Computed values

[r2SCAN+rVV10] monoclinic Sn₂PoSe₆ in #12: atomic volume = 28 Å³/atom
[DFT-r2SCAN] (11-20) trigonal LaMgCuP₂ surface in #156, outermost layer LaMgCuP₂, subsurface LaMgCuP₂: tensile surface stress τ averaged over in-plane directions = 0.5 N/m
[r2SCAN with HSE06 band edges] monoclinic Ca₂Ge₃O₈ in #12, aluminum on the germanium site, 4h site at (0, 0.26, 0.5) (remark: further charges may be stable): N_unpaired (q = 0) = 1, N_unpaired (q = -1) = 0.00
[r2SCAN+U] Sr6YMn(BO3)6 in P-1: calculated minimum vertical gap between the valence and conduction bands = 1.48 eV
[r2SCAN with HSE06 band edges] Hg2ZnS3 in Cmc21, Hg vacancy (remark: further charges may be stable): ZPL position for hole capture by a center of charge +1 = 0.90 eV, Franck–Condon shift for hole capture at charge +1 = 1.18 eV
[DFT-r2SCAN] orthorhombic PbUO₂(SeO₃)₂ in #26, self-trapped hole polaron: polaron binding energy = 0.52 eV, energy level above the valence band maximum = 1.26 eV, lattice distortion energy = 0.74 eV, migration barrier = 0.08 eV
[DFT-HSE06] triclinic Zr₂ON₂ in #1, oxygen-on-nitrogen antisite, Wyckoff position 1a (0.49, 0.8, 0.52): ε(0/+) − Ev = 2.64 eV, Ec − ε(0/+) = 0.01 eV
[DFT-r2SCAN] rutile TiO2 in P42/mnm, vacancy of Ti next to interstitial H (remark: sensitive to the host's soft mode): Eb (positive = bound) for Va_Ti⁴⁻ + Hᵢ⁺ → (Va_Ti–Hᵢ)³⁻ = 0.63 eV
[DFT-HSE06] α-As₂Te₃, magnesium on the arsenic site, crystallographic site 4i, (x, y, z) = (0.29, 0, 0.86): ε(-/0) − Ev = 0.00 eV, Ec − ε(-/0) = 0.74 eV
[DFT-r2SCAN] (0001) hexagonal ScCo₃Si₂ surface in #191, outermost layer 3 Co, subsurface ScSi₂: WF = 4.6 eV
[DFT-r2SCAN] GeSiS4 in I-4, (101) surface, ending in half a plane of S over S and Si, from the bulk band edges: EA = 5.1 eV
[DFT-r2SCAN] (103) tetragonal YTiGe surface in #139, outermost layer a half layer of Ti, subsurface Ge: WF = 3.9 eV
[r2SCAN+rVV10 with HSE06 band edges] B1 PbS, lead-on-sulfur antisite, at the chemical potential limit most favorable to the defect (remark: further charges may be stable): formation energy at the VBM for charge state +4 = 0.90 eV, formation energy at the VBM for charge state +3 = 1.47 eV, formation energy at the VBM for charge state +2 = 1.69 eV, formation energy at the VBM for charge state +1 = 1.91 eV, formation energy at the VBM for charge state 0 = 2.18 eV, formation energy at the VBM for charge state -1 = 2.64 eV
[DFT-r2SCAN] ε-Cu3Sn in Pmmn, dilute Ca solute (remark: it replaces Sn; with a chemical potential of 0.0 eV for the replaced atom): enthalpy of solution from the pure element = 0.10 eV
[r2SCAN+rVV10 with HSE06 band edges] triclinic Ba(AsF₆)₂ in #1, germanium on the arsenic site, 1a site at x = 0.9, y = 0.67, z = 0.74, growth conditions giving the lowest defect formation energy (remark: further charges may be stable): formation energy at the VBM for charge state +1 = 1.34 eV, formation energy at the VBM for charge state 0 = 1.95 eV, formation energy at the VBM for charge state -1 = 4.52 eV
[DFT-HSE06] cubic In₂O₃, carbon on the oxygen site neighboring hafnium on the indium site (remark: C_O–Hf_In(+7) may not be converged; the host may rearrange around C_O–Hf_In(+5); C_O–Hf_In(+5) may not be converged): ε(5+/7+) − Ev = 1.01 eV, Ec − ε(5+/7+) = 1.59 eV